We ran rev-vdW-DF2 on MoON* dissociation to MoN* and O* on the Mo/N termination of β-Mo$_{2}$N(001) and found that its length of the breaking Mo-O bond in the transition state is 2.59 angstrom, its transition-state imaginary-mode wavenumber with immobile slab atoms, sign dropped is 146 1/cm, its net adsorbate charge at the transition state from Bader analysis is -1.42 e and its ZPE(TS) − ZPE(reactant state) is -0.04 eV.
We ran rev-vdW-DF2 on the surface reaction MoOI$_{2}$_ads → MoI$_{2}$_ads + O_ads on single-crystal Mo(110) (remark: the saddle has no imaginary mode on a rigid slab) and found that its length of the breaking Mo-O bond in the transition state is 2.88 angstrom, its net adsorbate charge at the transition state from Bader analysis is -1.69 e and its ZPE(TS) − ZPE(reactant state) is -0.01 eV.